r2SCAN run on tetragonal FeSi2, beryllium replacing iron (BeFe), 1 in every 8 substituted finished: substitution energy = 1.89 eV
HSE06 run on Ag2SiSe3(1 0 0) surface (Cmc21), 6.0 Å slab finished: ionization energy = 5.99 eV
r2SCAN run on AlSrBa2O (P4/mmm) finished: density of states within about 0.4 eV of the Fermi level = 0.655 states/eV per atom, shear modulus (Hill average) = 21.39 GPa, Young's modulus (Hill average) = 53.69 GPa, elastic constant C11 = 59.72 GPa, elastic constant C12 = 16.00 GPa, elastic constant C13 = 29.11 GPa
PET-OMat-S (machine-learned potential) run on InAlPd4La (I-4m2) finished: shear modulus (Hill average) = 30.71 GPa, Young's modulus (Hill average) = 84.25 GPa, highest zone-centre vibration of the computed cell = 295.8 cm⁻¹, energy of mixing from LaPd4In2 and LaPd4Al2 in the I4/mmm structure = 15.8 meV/atom, Poisson's ratio (Hill average) = 0.372, longitudinal speed of sound in a polycrystal = 4.094 km/s
r2SCAN run on wurtzite-stannite CdCu2GeS4, arsenic replacing sulfur (AsS) (site 2 of 3), 1 in every 16 substituted finished: lattice constant a = 7.689 Å, lattice constant b = 6.567 Å, lattice constant c = 6.331 Å, mean distance from the doped site to its 4 nearest neighbours = 2.403 Å, change in volume per atom = 0.958 %
LDA run on B8 AlAs, Br at the As position, 1-in-24 replacement (remark: doubtful: it includes the strain energy of another functional's geometry) finished: substitution energy = -0.88 eV
r2SCAN run on Ga2Pt4HfY(11-20) surface (P-6m2), 6.4 Å slab finished: work function = 4.18 eV
r2SCAN run on GaPd5P (P4/mmm), zinc replacing gallium (ZnGa), 1 in every 4 substituted finished: lattice constant a = 3.894 Å, lattice constant c = 6.803 Å, mean distance from the doped site to its 12 nearest neighbours = 2.776 Å, change in volume per atom = -0.100 %
HSE12 run on KAcSeTe (R3m), (11-20) surface, 9.3 Å film finished: electron affinity = 1.97 eV
r2SCAN run on TaCo3 (P63/mmc) finished: computed band gap = 0.00 eV
r2SCAN run on Ga3Fe (P42/mnm), rhenium replacing iron (ReFe), 1 in every 8 substituted (remark: doubtful) finished: lattice constant a = 6.231 Å, lattice constant c = 6.594 Å, mean distance from the doped site to its 9 nearest neighbours = 2.527 Å, change in volume per atom = 3.040 %
PBEsol run on Na5HCl4 (I4/mmm) finished: elastic constant C13 = 11.08 GPa, elastic constant C33 = 52.21 GPa, elastic constant C44 = 12.65 GPa, Poisson's ratio (Hill average) = 0.244, longitudinal speed of sound in a polycrystal = 4.716 km/s, transverse speed of sound in a polycrystal = 2.746 km/s
PET-OMat-S (machine-learned potential) run on Ni3PtSi4 (P21/m) finished: volume = 13.0 Å³/atom
BEEF-vdW run on Heusler GaNi2Zr(1 1 0) surface (Fm-3m), 10.7 Å slab finished: surface energy = 1.62 J/m2
PBEsol run on Ag3Ba5 (Fmmm), neutral silver-site vacancy (VAg) (site 1 of 3), calculated in a cell of 32 atoms finished: density of states within about 0.4 eV of the Fermi level = 1.030 states/eV per atom
optB88-vdW run on SnAg2CaS4(1 0 0) surface (I-42m), 9.2 Å slab finished: computed smallest direct gap = 1.494 eV
r2SCAN run on Ti8C3N2 (C2/m), niobium replacing titanium (NbTi) (next to 3 C and 1 N), 1 in every 16 substituted finished: density of states within about 0.4 eV of the Fermi level = 0.473 states/eV per atom
HSE06 run on ordered In0.2Ga0.8As0.4Sb0.6(1 0 0) surface (I-4m2), 4.3 Å slab (remark: doubtful: it includes the strain energy of another functional's geometry) finished: surface energy = 0.41 J/m2
HSE06 run on AlPt6Y2, (001)-cut slab, ca. 12 Å thick, in the ordered crystal's own setting, outermost Pt sites occupied by Pd finished: computed band gap = 0.00 eV
HISS run on PtK2Sb2(1 0 0) surface (Cmcm), 13.8 Å slab finished: electron affinity = 2.28 eV
HSE12s run on L-Mg2NF(0 0 1) surface, 5.0 Å slab finished: electron affinity = 1.91 eV
HSE12s run on InAg2Au3 (P-6m2) finished: density of states within about 0.4 eV of the Fermi level = 0.244 states/eV per atom
HISS run on CrF5 (C2/c) (remark: doubtful) finished: computed widest gap near the Fermi level = 3.362 eV
PET-MAD-S 1.6 (machine-learned potential) run on ordered Mg0.4Hg0.2Zn0.4Te (Imm2) (remark: without LO-TO splitting) finished: highest zone-center phonon frequency = 277 cm-1